Li<sub>2</sub>CoBr<sub>4</sub> (space group P2/m, monoclinic) | HSE06 hybrid DFT | calculated direct gap E<sub>g</sub>^dir 3.80 eV
Hg<sub>2</sub>SBrCl (space group C2/m, monoclinic) | HSE06 hybrid DFT | calculated direct gap E<sub>g</sub>^dir 2.82 eV | calculated E<sub>g</sub> (with SOC) 2.56 eV | calculated SOC-corrected minimum direct gap 2.82 eV
NiGa<sub>2</sub>CrO<sub>6</sub> (space group C2/c, monoclinic) | HSE06 hybrid DFT | calculated direct gap E<sub>g</sub>^dir 1.38 eV
VO<sub>2</sub> (vanadium dioxide) (space group Imm2, orthorhombic) | HSE06 hybrid DFT | calculated direct gap E<sub>g</sub>^dir 1.73 eV
Na<sub>4</sub>MnCl<sub>6</sub>F (space group I-4m2, tetragonal) | HSE06 hybrid DFT | calculated direct gap E<sub>g</sub>^dir 1.63 eV
C<sub>15</sub>H<sub>13</sub>NO<sub>3</sub> (space group P-1, triclinic) | r2SCAN+rVV10 | calculated direct gap E<sub>g</sub>^dir 2.39 eV
Cd<sub>3</sub>UO<sub>6</sub> (space group R-3, rhombohedral) | HSE06 hybrid DFT | calculated direct gap E<sub>g</sub>^dir 3.64 eV | calculated E<sub>g</sub> (with SOC) 3.41 eV | calculated SOC-corrected minimum direct gap 3.41 eV
Cs<sub>3</sub>LiTh<sub>2</sub>S<sub>6</sub> (space group C2/m, monoclinic) | HSE06 hybrid DFT | calculated direct gap E<sub>g</sub>^dir 3.64 eV | calculated E<sub>g</sub> (with SOC) 3.55 eV | calculated SOC-corrected minimum direct gap 3.60 eV